Calculations on La2MgSi3 (lanthanum magnesium silicide) (space group #69) with DFT-r2SCAN yield a mean interband ε2 from 800 to 2500 nm of 33. With DFT-r2SCAN, we obtain for HfVFe intermetallic (space group #74) a shear modulus of 77.4 GPa, a Young's modulus of 195 GPa, a Poisson ratio of 0.26, a density of 10.3 g/cm³, a hydrostatic bulk modulus of 133 GPa and a universal anisotropy index of 0.24. Calculations on Ca3Cr2H12 (space group P-3m1) with DFT-r2SCAN yield an electron density of states mass of 6.9 m_e, an effective density of conduction states at 300 K of 4.6e+20 per cm³, a distance to the next conduction band of its spin of 0.02 eV, a hole mass of 17 m_e, a hole density of states mass of 17 m_e and an effective density of valence states at 300 K of 1.7e+21 per cm³. With DFT-r2SCAN, we obtain for Ir-193 Mossbauer data on W5NiIr6 intermetallic (space group #71) a mean isomer shift against Ir metal of 0.76 mm/s. Calculations on Tl2CdMnF6 (space group Fm-3m) with r2SCAN+U yield an electrons per atom (filled shells, Tl 6s) of 1.9, a band centre from the valence band top (filled shells, Tl 6s) of -3.87 eV, an electrons per atom (filled shells, Tl 6p) of 0.5, a band centre from the valence band top (filled shells, Tl 6p) of -4.62 eV, an electrons per atom (filled shells, Cd 4d) of 9.9 and a band centre from the valence band top (filled shells, Cd 4d) of -7.29 eV. With r2SCAN+rVV10, we obtain for Ca6P2N (space group #14) a log moment slope with log volume of -0.16 and a hydrostatic bulk modulus of 41.4 GPa. Calculations on Fr3BrF2 (space group #71) with r2SCAN+rVV10 shifted to the HSE06 gap yield an onset of direct absorption at 1 per μm of 5.29 eV, a theoretical onset above band gap of 0.12 eV, an onset of direct absorption at 10 per μm of 6.59 eV, a direct absorption at 589 nm of 0.00 per μm and an efficiency of an ideal solar cell 0.5 μm thick by direct absorption of 0.0 %. With r2SCAN+rVV10, we obtain for Bi2GeS4 (space group #166) a theoretical least direct gap slope with log volume of 4.88 eV and a hydrostatic bulk modulus of 35.6 GPa.